Calculated properties

Crystal & System & Method & Remark & Harmonic vibrational frequency [cm-1] & ν$_{anh}$ (Morse estimate) [cm-1] & Harmonic frequency of the deuterated isotopologue (D replacing H) [cm-1] \\
\hline
Ru(0001) with hcp-site O at one-quarter-monolayer coverage in a (2×2) arrangement & band of the C-H stretch of CH2 bonded to C and Ru (the lower in wavenumber of 2 such; one mode per cell) at the reacting site after the step Pt(MeCp)Me3 → C9H15Pt* + H* (Pt(MeCp)Me3 dissociates at a C-H bond of the ring's methyl), cell covering 1.0 square nanometres & r2SCAN+rVV10 & such values missed their lab check in r2SCAN+rVV10; the product may have lower forms & 2972 & 2837 & 2166 \\